Simulation summary

LDA run on fluorite-type NiSi2(111) surface, 6.2 Å film finished: work function = 4.7 eV; vs experiment: NiSi2 (Fm-3m): work function 5.03 eV
GGA-PBEsol run on GeNiSi(110) surface in F-43m, 7.9 Å film finished: work function = 4.7 eV
GGA-PBE run on ZrN(10-10) surface in P6_3/mmc, 10.9 Å film finished: work function = 3.2 eV; vs experiment: ZrN (Fm-3m): work function 3.9 eV
GGA-PBEsol run on ZnPd2Ti(110) surface in P4/mmm, 6.8 Å film finished: work function = 4.5 eV
LDA run on ScGe(001) surface in Cmcm, 11.2 Å film finished: work function = 3.7 eV
GGA-PBEsol run on B3SbAs2(010) surface in Imm2, 15.7 Å film (remark: doubtful) finished: work function = 4.8 eV
GGA-PBE run on NiCo2Fe3(010) surface in Cmmm, 5.8 Å film finished: work function = 4.7 eV
GGA-PBEsol run on MoW3(010) surface in P2_1/m, 4.4 Å film finished: work function = 4.6 eV
GGA-PBEsol run on Sn2HfTe3S2Se, sheet finished: work function = 5.5 eV
LDA run on PtNiSi2 in Pmc21, (010) surface, 5.7 Å film finished: work function = 5.0 eV
vdW-DF-cx run on MoReS2Te2 in Cm, sheet, 1 layer (remark: doubtful) finished: work function = 3.8 eV
GGA-PBEsol run on PtLi2Sb(110) surface in F-43m, 9.0 Å film finished: work function = 4.1 eV